DFT results

1. KRbY$_2$Cd$_2$As$_4$ (Cm), +3% isotropic strain within the (001) plane: GGA-PBEsol theoretical minimum direct band gap 0.584 eV
2. In4PAs3 (Pmm2), +2.4% biaxial strain in the (001) plane: GGA-PBEsol maximum first-shell bond length around arsenic 2.663 Å, lattice strain Δd/d$_0$ of the (001) planes -2.826 %